Q: What does DFT-PBEsol give for HfSi2GeO8 (P-1)?
A: The bulk modulus is 255 GPa.

Q: What does DFT-r2SCAN give for Nb (Im3̄m)?
A: The bulk modulus is 178 GPa.
As measured, it has a bulk modulus of 168 GPa (bcc, 293 K, adiabatic).